DFT results

Sn substituting for Mo at the (112)[1-10] symmetric tilt grain boundary in C11b MoSi2, 1.22 solute atoms per nm²; r²SCAN (remark: not checked against measurements); segregation energy relative to the equivalent site in bulk MoSi2 (negative if bound), most stable site: -2.23 eV